Calculated properties

* MgIn2 (001) surface in #15, 6.9 Å thick film: SevenNet-l3i5 (machine-learned potential) (remark: doubtful) surface formation energy 0.39 J/m^2
* Cu4Al in I4/m, (100) surface, 8.6 Å film: DFT (r2SCAN) surface formation energy 1.84 J/m^2
* V7Ge in I4/mmm, (100) surface, 4.2 Å film: DFT (PBEsol) surface formation energy 2.47 J/m^2
* Ca2Au6Sb in P-3m1, (10-10) surface, 11.0 Å film: hybrid DFT (HSE06) (remark: doubtful: it includes the strain energy of another functional's geometry) surface formation energy 0.79 J/m^2
* LiNbO2 (11-20) surface in #160, 7.2 Å thick film: HISS+SOC (remark: doubtful: it includes the strain energy of another functional's geometry) surface formation energy 2.48 J/m^2
* MgZrN2 (101) surface in #141, 4.0 Å thick film: PET-OMAD-S (machine-learned potential) surface formation energy 1.57 J/m^2
* MgSc2Au2 (100) surface in #127, 7.6 Å thick film: DFT (PBEsol) surface formation energy 1.56 J/m^2
* Y3Ni2Si2 in Immm, (010) surface, 4.1 Å film: hybrid DFT (HSE06) (remark: doubtful: it includes the strain energy of another functional's geometry) surface formation energy 1.46 J/m^2
* Sc2PtPd (110) surface in #225, 13.8 Å thick film: vdW-DF-cx (remark: doubtful: it includes the strain energy of another functional's geometry) surface formation energy 1.49 J/m^2
* Ag2SiAs2 (110) surface in #122, 14.4 Å thick film: hybrid DFT (HSE06) surface formation energy 0.45 J/m^2
* Cd3Hg2S4Se (100) surface in #119, 8.3 Å thick film: HISS (remark: doubtful: it includes the strain energy of another functional's geometry) surface formation energy 0.34 J/m^2
* MgLaZnIn2 (100) surface in #119, 9.0 Å thick film: BLYP (remark: doubtful: it includes the strain energy of another functional's geometry) surface formation energy 0.72 J/m^2